Simulation summary

| Compound | Case | Method | Remark | Result |
|---|---|---|---|---|
| hydroxylated monoclinic-phase HfO2(001) at 7.6 bridging OH per nm² | reaction O-H* + O-Ta(NMe2)4* → (O)2Ta(NMe2)3* + HNMe2 (later ligand exchange; following O-H* + Ta(NMe2)5 → O-Ta(NMe2)4* + HNMe2; the grafted Ta is bonded to two O and one OH of the surface), 1.06 nm² cell | RPBE//r2SCAN+rVV10 | r2SCAN+rVV10 missed its lab check on barriers; a higher saddle may lie on the way | activation barrier 0.32 eV; reverse barrier (from the adsorbed products) 1.25 eV |
| AlSb(110) surface without adsorbates | reaction GaCl3(g) → GaCl2* + Cl* (dissociative adsorption; GaCl2 goes to the Sb atom and Cl to the Al atom) at two bonded surface atoms (bare Al and bare Sb), 1.61 nm² cell | RPBE//r2SCAN+rVV10 | r2SCAN+rVV10 missed its lab check on barriers; the saddle may be that of another motion | activation barrier (from the adsorbed state) 0.31 eV; transition-state energy (relative to the separated reactants) -1.07 eV |
| silicon-rich hydrogenated amorphous silicon nitride (SiN:H) with 13% H (modelled as Si52N56H16) | reaction Si-Si + NH3 → Si-NH2 + H-Si of one molecule with one Si-Si bond, at one 2.34 Å bond picked as typical, with the attacked Si bonded to 3 N and 1 Si, and the leaving Si to 2 N and 2 Si at angles of 98°, 118° and 121° to the bond | rev-vdW-DF2 on r2SCAN+rVV10 geometries | barely checked against measurements; the glass is a bond-switching model; other bonds change too; probably about 0.2 eV too low, to judge by coupled cluster on molecules; includes the molecule's move from another atom, where it may react more easily; leaves out any barrier to the bond's final parting | activation barrier (from the molecule's lowest state beside the bond) 1.31 eV |
| clean GaN(10-10) apart from one In atom occupying the nearest like top-layer site not bonded to the site | reaction CH3* + H* → CH4(g) (recombinative desorption) at two bonded surface atoms (Ga-CH3 and N-H), 1.32 nm² cell | ωB97M-V//r2SCAN+rVV10 | r2SCAN+rVV10 missed its lab check on barriers | activation barrier 2.62 eV; reverse barrier (from the adsorbed products) 1.15 eV |
| hydroxylated monoclinic-phase ZrO2(-111) at 4.5 bridging OH per nm² | reaction O-H* + Zr(MeCp)2Me(OMe) → O-Zr(MeCp)2Me* + MeOH (first ligand exchange), 1.33 nm² cell | r2SCAN+rVV10 | this method missed its lab check on barriers; a higher saddle may lie on the way | activation barrier (from the adsorbed state) 0.69 eV; transition-state energy (relative to the separated reactants) -1.11 eV; reverse barrier (from the adsorbed products) 0.21 eV; overall barrier (largest rise from any state to a later one, desorption included) 0.88 eV |
| a-SiO2 (1.4 free OH nm⁻²) | etch step (*O)SiF3 + HF(g) + NH3(g) → *OH + NH3(g) + SiF4(g) (HF breaking the last Si-O back bond, with NH3 as the proton's relay; once the site has reacted with 2 HF), at the Si that starts bonded to F at 1.56, F at 1.57, F at 1.58 and O at 1.59 Å, whose 1.59 Å bond breaks, 1.45 nm² cell | r2SCAN+rVV10 | this method missed its lab check on barriers; a barrierless path may exist; a higher saddle may lie on the way; one patch of a glass that a learned potential made; one site of one small amorphous model; the saddle covers only a later part of the step; the surface is metastable, as it has a lower form | activation barrier (from the start of the path) 0.49 eV; transition-state energy (relative to the separated reactants) -1.18 eV; overall barrier (largest rise from any state to a later one, desorption included) 1.71 eV |
| Ge(100) 2×1 with both atoms of every dimer bearing one I | etch step Cl2(g) → Cl (on a further I) + Cl (on the site's own Ge), with none of the surface's bonds parted, and I-I formed (the first reaction of Cl2 near the Ge-Ge dimer bond of (*Ge)2(*GeI)GeI), 1.28 nm² cell | RPBE//r2SCAN+rVV10 | r2SCAN+rVV10 missed its lab check on barriers; a lower path may exist; another bond may react more easily | activation barrier (from the adsorbed state) 1.62 eV; transition-state energy (relative to the separated reactants) 1.69 eV; reverse barrier 0.43 eV; overall barrier (largest rise from any state to a later one) 1.69 eV |
| F-covered Si(111) | reaction H(g) + F* → HF(g) (abstraction by a radical) at a surface Si atom, 1.15 nm² cell | HSE06-D3(BJ)//r2SCAN+rVV10 with a CCSD(T) cluster correction | r2SCAN+rVV10 missed its lab check on barriers | activation barrier (from the adsorbed state) 1.26 eV; transition-state energy (relative to the separated reactants) 1.25 eV; reverse barrier (from the adsorbed products) 1.76 eV; overall barrier (largest rise from any state to a later one, desorption included) 1.26 eV |